Calculated properties

When Br2Ca2ClFILi [P-1] is calculated with r2SCAN+rVV10, the bulk modulus is 18 GPa. We ran hybrid DFT (HSE06) on As2BaCa2O8 [R-3] and found that its computed least direct gap is 6.15 eV, its computed band gap with spin-orbit coupling is 6.01 eV, its density is 4.64 g/cm³ and its energy above competing phases is 29 meV/atom.